Calculated properties

Q: What does PBEsol give for a suspended 0.64 nm diameter [111]-oriented nanowire of CoAl (space group #221) (longitudinal transport at 300 K, one 14-atom Al₇Co₇ unit per period) (remark: not checked against measurements; a lower magnetic state may have been missed)?
A: The ballistic quantum conductance at ΔE_F = -0.2 eV is 3.49 G₀, the ballistic quantum conductance at ΔE_F = -0.1 eV is 3.34 G₀, the ballistic quantum conductance at ΔE_F = +0.1 eV is 3.89 G₀ and the ballistic quantum conductance at ΔE_F = +0.2 eV is 4.07 G₀.

Q: What does r2SCAN give for a suspended 1.3 nm diameter [100]-oriented nanowire of Al₃Sc (space group #221) (longitudinal transport at 300 K, one 32-atom Al₂₄Sc₈ unit per period) (remark: not checked against measurements)?
A: The ballistic conductance is 5.80 G₀, the ballistic conductance per unit area is 0.336 ×10¹⁵ S/m², the ballistic conductance per unit area relative to bulk is 0.579 and the relative conductivity σ/σ_bulk (constant-τ approximation, same τ for both) is 0.282.

Q: What does r2SCAN give for a free-standing 0.79 nm diameter [001] nanowire of TiSi2 (space group Fddd) (with a the shortest axis and c the longest, 30 atoms per repeat, as Ti10Si20, 300 K, current along the wire) (remark: not checked against measurements; partly reconstructed from the ideal cut)?
A: The ballistic quantum conductance at ΔE_F = -0.2 eV is 1.68 G₀, the ballistic quantum conductance at ΔE_F = -0.1 eV is 1.07 G₀, the ballistic quantum conductance at ΔE_F = +0.1 eV is 0.866 G₀ and the ballistic quantum conductance at ΔE_F = +0.2 eV is 1.24 G₀.

Q: What does PBEsol on rescaled r²SCAN geometries give for a suspended 0.86 nm diameter [111]-oriented nanowire of Mo (space group #229) (10 atoms per unit cell, T = 300 K, transport along the wire axis) (remark: not checked against measurements; functionals differ widely on its moments; the k-mesh may miscount a channel)?
A: The ballistic quantum conductance at ΔE_F = -0.2 eV is 9.11 G₀, the ballistic quantum conductance at ΔE_F = -0.1 eV is 9.55 G₀, the ballistic quantum conductance at ΔE_F = +0.1 eV is 11.8 G₀ and the ballistic quantum conductance at ΔE_F = +0.2 eV is 14.1 G₀.